Calculations on a (010)-oriented monoclinic NiAgCu2Al6 surface in No. 8 (8.2 Å film) with r²SCAN yield a work function of 4.68 eV.